Simulation summary

## NiBa2 [P63mc, No. 186]
r²SCAN+rVV10 results
E_exf: 33.6 meV/Å²
E_exfol/atom: 191 meV/atom
density of states D(EF) of the free-standing layer: 1.03 per eV per atom
monolayer WF: 2.39 eV
overall nucleus-to-nucleus thickness of the 2D sheet: 3.23 Å

## MnOF2 [P21/c, No. 14]
r2SCAN results
formation energy from the elements: -2.16 eV/atom